Calculated properties

Compound	Symmetry	Theory	E_form [eV/atom]
trigonal Ti2Ge3C5	P3m1	PET-MAD-S 1.6 (machine-learned potential)	0.09
monoclinic Ni4NbWAl6 intermetallic	C2/m	DFT (PBEsol)	-0.36
rhombohedral MgSn3S2Se2	R-3m	DFT (PBEsol)	-0.65
hexagonal Ti2NP	P6_3/mmc	HSE06 hybrid DFT	-1.54